Compound & Symmetry & Theory & Result \\
\hline
N4 Nb1 Sc3 & P3m1 & DFT (r2SCAN) & density 5.30 g/cm³; energy above competing phases 52 meV/atom; cohesive energy 6.68 eV/atom; states at Fermi level 0.19 per eV per atom \\
Ru2As & Pnma & r²SCAN+rVV10 & density 11.12 g/cm³; cohesive energy 5.58 eV/atom; states at Fermi level 0.589 per eV per atom \\